Computed values

RaEuTe2 (#166) by r2SCAN+rVV10 → net moment 1.8 μB per atom